orthorhombic ZnGeN₂ (space group Pna2₁), +3% [010] uniaxial strain, lateral dimensions fixed
functional: CHGNet 0.3.0 (machine-learned potential)
total energy per atom referenced to zero strain: 6.876 meV atom⁻¹
uniaxial stress σ (positive in tension): 5.899 GPa

Sb2Se2Te (space group R3m), +1% biaxial strain in the (0001) plane
functional: PBE+D3(BJ)
total energy per atom referenced to zero strain: 1.405 meV atom⁻¹
⟨σ∥⟩ (tension positive): 0.821 GPa

Rb₃Cl₂Br (space group P6̄m2), -1.2% axial strain in the [0001] direction
functional: MACE-MPA-0 (machine-learned potential)
total energy per atom referenced to zero strain: 0.504 meV atom⁻¹
uniaxial stress σ (positive in tension): -0.348 GPa

MoSe₂, ultrathin sheet, in-plane strain: +1%, biaxial
functional: LDA
total energy per atom referenced to zero strain: 2.453 meV atom⁻¹
avg. in-plane σ2D (tension > 0): 1.454 N/m

Ir₂Se₃ (space group Pbcn), under biaxial strain of +1.5% in the (001) plane
functional: SevenNet-0 (machine-learned potential)
total energy per atom referenced to zero strain: 3.773 meV atom⁻¹
⟨σ∥⟩ (tension positive): 2.111 GPa

LaLuAl2O6 (space group I-42m), +1.5% biaxial strain in the (001) plane
functional: PBE
total energy per atom referenced to zero strain: 4.036 meV atom⁻¹
⟨σ∥⟩ (tension positive): 4.212 GPa

HfNbO₄ (space group P4̄m2), -0.75% axial strain in the [100] direction
functional: PET-OMat-S (machine-learned potential)
total energy per atom referenced to zero strain: 0.374 meV atom⁻¹
uniaxial stress σ (positive in tension): -1.591 GPa

WMoS2Se2 (space group Pm), -1% biaxial strain in the (001) plane
functional: PET-OMAD-S+D3(BJ) (machine-learned potential)
total energy per atom referenced to zero strain: 3.097 meV atom⁻¹
⟨σ∥⟩ (tension positive): -2.865 GPa

RuPt (space group P6̄m2), under biaxial strain of -3% in the (112̄0) plane
functional: PET-OMat-S (machine-learned potential)
total energy per atom referenced to zero strain: 30.06 meV atom⁻¹
⟨σ∥⟩ (tension positive): -10.60 GPa

Zn₂Al₂O₅ (space group P6₃/mmc), under biaxial strain of -1% in the (101̄0) plane
functional: rigid-ion Morse (force field)
total energy per atom referenced to zero strain: 1.165 meV atom⁻¹
⟨σ∥⟩ (tension positive): -1.841 GPa

In (space group I4̄3d), under biaxial strain of -2% in the (001) plane
functional: LDA
remark: doubtful
total energy per atom referenced to zero strain: 3.694 meV atom⁻¹

Mg₂ZnO₃ (space group C2/m), under biaxial strain of -1% in the (001) plane
functional: SevenNet-0 (machine-learned potential)
total energy per atom referenced to zero strain: 1.727 meV atom⁻¹
⟨σ∥⟩ (tension positive): -2.863 GPa

Ruddlesden-Popper Sr₂TiO₄, under biaxial strain of +1% in the (110) plane
functional: PET-OMat-S (machine-learned potential)
total energy per atom referenced to zero strain: 2.119 meV atom⁻¹
⟨σ∥⟩ (tension positive): 2.390 GPa

TbCuIn (space group P-62m), -1.5% biaxial strain in the (0001) plane
functional: PBEsol
remark: doubtful
total energy per atom referenced to zero strain: 2.885 meV atom⁻¹

monoclinic LiYO₂ (space group P2₁/c), -1.2% axial strain in the [010] direction
functional: PET-OMAD-S (machine-learned potential)
total energy per atom referenced to zero strain: 0.729 meV atom⁻¹
uniaxial stress σ (positive in tension): -1.530 GPa

Zn2SSe (space group P3m1), -3.6% biaxial strain in the (0001) plane, other dimensions held
functional: MACE-MPA-0 (machine-learned potential)
total energy per atom referenced to zero strain: 29.37 meV atom⁻¹
⟨σ∥⟩ (tension positive): -6.459 GPa

Sc₂InAl₂N₅ (space group R3̄m), -1% axial strain in the [0001] direction
functional: MACE-MPA-0 (machine-learned potential)
total energy per atom referenced to zero strain: 1.179 meV atom⁻¹
uniaxial stress σ (positive in tension): -3.518 GPa

Ga2PAs (space group P3m1), +4.5% biaxial strain in the (0001) plane, other dimensions held
functional: r2SCAN
total energy per atom referenced to zero strain: 48.28 meV atom⁻¹
⟨σ∥⟩ (tension positive): 7.329 GPa

In2Al3As5 (space group C2), -1% biaxial strain in the (001) plane
functional: SevenNet-l3i5+D3(BJ) (machine-learned potential)
total energy per atom referenced to zero strain: 1.509 meV atom⁻¹
⟨σ∥⟩ (tension positive): -0.959 GPa

ordered Hf₀.₅Zr₀.₅Se₂ (space group C2/m), under biaxial strain of +1% in the (100) plane
functional: rev-vdW-DF2
total energy per atom referenced to zero strain: 2.113 meV atom⁻¹
⟨σ∥⟩ (tension positive): 1.306 GPa

ordered Si₀.₅Ge₂.₅N₄ (space group Pm), +1.6% equibiaxial strain in (001), other strain components zero
functional: PBE
total energy per atom referenced to zero strain: 7.864 meV atom⁻¹
⟨σ∥⟩ (tension positive): 6.706 GPa

KBBF (KBe₂BO₃F₂), under biaxial strain of -2.25% in the (0001) plane
functional: PET-MAD-S 1.6 (machine-learned potential)
total energy per atom referenced to zero strain: 10.58 meV atom⁻¹
⟨σ∥⟩ (tension positive): -6.491 GPa

Hg2Mg3S4Se (space group R3m), +2% biaxial strain in the (0001) plane, other dimensions held
functional: PBEsol
total energy per atom referenced to zero strain: 7.347 meV atom⁻¹
⟨σ∥⟩ (tension positive): 2.383 GPa

GeBiSbTe₄, ultrathin sheet, in-plane strain: +2%, biaxial
functional: PET-OMAD-S (machine-learned potential)
total energy per atom referenced to zero strain: 4.171 meV atom⁻¹
avg. in-plane σ2D (tension > 0): 1.415 N/m